Zr3CoZn (P4/mmm) was studied in r2SCAN meta-GGA, where its energy of formation equals -0.23 eV per atom.
Within r2SCAN meta-GGA, Co2In2Si3 (R-3m) is found to have an energy of formation of -0.27 eV per atom.
YRu2O5 (Pnma) was studied in r2SCAN meta-GGA, where its energy of formation equals -1.97 eV per atom.
NiCoMoS4 (P3m1, #156) was studied in r2SCAN+rVV10, where its energy of formation equals -0.61 eV per atom.
Within r2SCAN meta-GGA, Ruddlesden–Popper Sr3Fe2O5F2 is found to have an energy of formation of -2.83 eV per atom.
SrLa2SnTe2 (P-3m1, #164) was studied in r2SCAN meta-GGA, where its energy of formation equals -1.62 eV per atom.
Within r2SCAN+rVV10, CuAlSn2O6 (C2/m, #12) is found to have an energy of formation of -2.05 eV per atom.
SiO2 (I-4m2) was studied in PBE0, where its energy of formation equals -2.91 eV per atom. In the lab, SiO2 (phase not stated) shows a formation enthalpy of -910.9 kJ/mol (298 K).
NbO2F (Pc, #7) was studied in r2SCAN meta-GGA, where its energy of formation equals -3.07 eV per atom.
Ge2TaSe4 (Pbam, #55) was studied in r2SCAN+rVV10, where its energy of formation equals -0.44 eV per atom.
Within r2SCAN+rVV10, Ti3AlP4 (P3m1, #156) is found to have an energy of formation of -1.11 eV per atom.
perovskite BiCu3Fe4O12 was studied in r2SCAN+U, where its energy of formation equals -1.28 eV per atom.
Cu2MgSiTe4 (C2/m, #12) was studied in r2SCAN+rVV10, where its energy of formation equals -0.19 eV per atom.
Within r2SCAN+rVV10, Pd5Te4 (P2) is found to have an energy of formation of -0.35 eV per atom.
Sb2Te3 (Pnma, #62) was studied in r2SCAN+rVV10, where its energy of formation equals -0.10 eV per atom. Experiment gives Sb2Te3 (rhombohedral, R-3m) a formation enthalpy of -0.117 eV/atom (298 K).
CuO (Cccm, #66) was studied in r2SCANh, where its energy of formation equals -0.73 eV per atom. When CuO (C2/c) is measured, the formation enthalpy is -37.1 kcal/mol (298 K).
Within r2SCAN meta-GGA, SmAgUO5 (P4/nmm, #129) is found to have an energy of formation of -2.67 eV per atom.
Within r2SCAN meta-GGA, ZrFeSb (F-43m, #216) is found to have an energy of formation of -0.43 eV per atom.
Fr2NiFeO4 (P21/m) was studied in r2SCAN+U, where its energy of formation equals -1.41 eV per atom.
Within r2SCAN+rVV10, BiRh3S6 (P-1, #2) is found to have an energy of formation of -0.57 eV per atom.
Within r2SCAN+rVV10, La2CoTiS5 (Pmc21) is found to have an energy of formation of -1.87 eV per atom.
Within r2SCAN meta-GGA, Ti5NiN (Cmc2_1, #36) is found to have an energy of formation of -0.69 eV per atom.
Ca2GaSnN3 (Cm, #8) was studied in r2SCAN meta-GGA, where its energy of formation equals -0.73 eV per atom.
Within r2SCAN meta-GGA, Cs6MgSn8 (Pa-3, #205) is found to have an energy of formation of -0.37 eV per atom.